Calculated properties

Compound; Space group; System; Theory; Result
In2PtSr2; C2/m; (001) surface, outermost layer In, subsurface Sr; DFT (r2SCAN); shift of the outer In atoms toward the vacuum, relative to the slab midplane -0.22 Å
AuEuSb; P63/mmc; (10-10) surface, outermost layer Au (out of AuSb), subsurface Sb (out of AuSb) and 2 Eu; r²SCAN+rVV10; shift of the outer Au atoms toward the vacuum, relative to the slab midplane -0.47 Å
InGa7O12; P-1; (01-1) surface, ending in 4 Ga over O; DFT (r2SCAN); shift of the outer Ga atoms toward the vacuum, relative to the slab midplane -0.64 Å
Zr2Si; I4/mcm; (100) surface, outermost layer Zr, subsurface Si; DFT (r2SCAN); shift of the outer Zr atoms toward the vacuum, relative to the slab midplane -0.13 Å
ilmenite-type TiNiO3; -; (10-14) surface, outermost layer O, subsurface 2 O; r²SCAN+U; shift of the outer O atoms toward the vacuum, relative to the slab midplane -0.08 Å
Rb4B9S9; P-1; (001) surface, ending in Rb over S; DFT (r2SCAN); shift of the outer Rb atoms toward the vacuum, relative to the slab midplane -0.07 Å
RuCoF6; R-3; (01-12) surface, outermost layer a half layer of F, subsurface 2 F, CoRu, 2 F, 2 F and 2 F; r²SCAN+U; shift of the outer F atoms toward the vacuum, relative to the slab midplane 0.02 Å
MoNbO4; Cmmm; (111) surface, outermost layer 2 O, subsurface NbMo; r²SCAN+U; shift of the outer O atoms toward the vacuum, relative to the slab midplane -0.02 Å
GaCuTeS; Cc; (010) surface, outermost layer Cu, subsurface TeS; DFT (r2SCAN); shift of the outer Cu atoms toward the vacuum, relative to the slab midplane -0.73 Å
fluorite-type NpH2; -; (100) surface, outermost layer a half layer of H, subsurface Np; DFT (r2SCAN); shift of the outer H atoms toward the vacuum, relative to the slab midplane -1.44 Å
CrSmS3; Pnma; (101) surface, outermost layer S, subsurface Sm; DFT (r2SCAN); shift of the outer S atoms toward the vacuum, relative to the slab midplane 0.08 Å
Ni3SrGe2; P63/mmc; (10-11) surface, outermost layer a half layer of Ni, subsurface Ge; DFT (r2SCAN); shift of the outer Ni atoms toward the vacuum, relative to the slab midplane -0.40 Å
GaPdLa; Pnma; (101) surface, outermost layer La, subsurface Pd, La and Ga; DFT (r2SCAN); shift of the outer La atoms toward the vacuum, relative to the slab midplane -0.19 Å
Al8C3N4; R-3m; (10-14) surface, outermost layer AlN, subsurface Al2C; DFT (r2SCAN); "shift of the outer N atoms toward the vacuum, relative to the slab midplane 0.28 Å; shift of the outer Al atoms toward the vacuum, relative to the slab midplane -0.29 Å"
NiAs-type BiRh; P63/mmc; (10-11) surface, outermost layer a half layer of Rh, subsurface Bi; DFT (r2SCAN); shift of the outer Rh atoms toward the vacuum, relative to the slab midplane -2.40 Å
InCd2AgSe4; I-42m; (001) surface, outermost layer a half layer of Cd, subsurface 2 Se; r²SCAN+rVV10; shift of the outer Cd atoms toward the vacuum, relative to the slab midplane -1.40 Å
GaBiSr2O6; I4/m; (110) surface, outermost layer a half layer of Sr2O2, subsurface O; DFT (r2SCAN); "shift of the outer Sr atoms toward the vacuum, relative to the slab midplane -0.28 Å; shift of the outer O atoms toward the vacuum, relative to the slab midplane 0.07 Å"
tetracalcium phosphate (Ca4O9P2); -; (001) surface, outermost layer a half layer of Ca2O6, subsurface O; DFT (r2SCAN); shift of the outer Ca atoms toward the vacuum, relative to the slab midplane 0.04 Å
ZrP2S8; P-4n2; (001) surface, outermost layer a half layer of S, subsurface P; r²SCAN+rVV10; shift of the outer S atoms toward the vacuum, relative to the slab midplane 0.04 Å
AgInMo2O8; P-3m1; (10-12) surface, ending in O (out of MoO4) over MoO3 (out of MoO4) and AgIn; DFT (r2SCAN); shift of the outer O atoms toward the vacuum, relative to the slab midplane 0.09 Å
AlBaGeF; P4/nmm; (100) surface, outermost layer AlBaGeF, subsurface AlBaGeF; DFT (r2SCAN); "shift of the outer Ba atoms toward the vacuum, relative to the slab midplane -0.05 Å; shift of the outer Al atoms toward the vacuum, relative to the slab midplane -0.32 Å; shift of the outer Ge atoms toward the vacuum, relative to the slab midplane 0.03 Å; shift of the outer F atoms toward the vacuum, relative to the slab midplane 0.14 Å"
Sn3(PO4)2; P21/c; (001) surface, ending in Sn over O; DFT (r2SCAN); shift of the outer Sn atoms toward the vacuum, relative to the slab midplane -0.36 Å
CaLiSi2; Pnma; (001) surface, outermost layer Si, subsurface Ca; DFT (r2SCAN); shift of the outer Si atoms toward the vacuum, relative to the slab midplane -0.04 Å
GaCoV6; Pm-3; (111) surface, outermost layer a half layer of Ga, subsurface 3 V; DFT (r2SCAN); shift of the outer Ga atoms toward the vacuum, relative to the slab midplane 0.02 Å